compound; case; functional; remark; binding energy, positive = bound, referenced to 2 separate H interstitial atoms 5.0 Å into the amorphous SiO2, at EF = EC(a-InGaZnO4) [eV]
vacant O site with 2 additional H near the a-SiO2/a-InGaZnO4 interface (model #2); at a depth of 0.5 Å in amorphous InGaZnO4 from interface 2; HSE06; "one site in one model; the defect moves or rebonds away from this site; a lower structure may be missing; a nearby site is lower; a lower state of another sort isn't counted; not checked against measurements"; 0.84